DFT results

| compound | functional | result |
|---|---|---|
| (10-11) grain boundary in ruthenium modeled in a 2-fold cell with carbon occupying interstice 3 and replacing the host atom at the spacious site | r2SCAN | segregation energy per defect -0.19 eV; boundary energy 0.34 J/m²; excess volume 0.644 Å |
| adsorbed oxygen on a single-layer Re skin on Pd(111) (slab strained by +4%) | BEEF-vdW (Quantum ESPRESSO) | O adsorption energy at 1/4 ML -4.02 eV; O adsorption energy from 1/4 to 1/2 ML -3.64 eV |
| H hopping along P(for O)-Si⁴⁺-O in amorphous SiO2, model B (around 40: Si-O-Si 129° and 131°) | HSE06 | energy change in the hop 1.84 eV |
| form II of the copper Σ = 19 (331) grain boundary with carbon occupying interstice 1 | r2SCAN | segregation energy per defect -0.72 eV; boundary energy 0.7 J/m²; excess volume 0.344 Å |